Task: estimate the r²SCAN result for B1 Li1 O4 Si1 (#7).
Answer: maximum longitudinal piezoelectric stress coefficient 0.58 C m⁻², largest d33 over all crystal orientations 3.1 pC/N, maximum piezoelectric voltage constant g33 57.1 mV m/N, maximum shear-mode piezoelectric charge coefficient 4.8 pC/N, dh 0.9 pC/N and maximum thickness-mode coupling k_t² for longitudinal bulk acoustic waves 2.9 %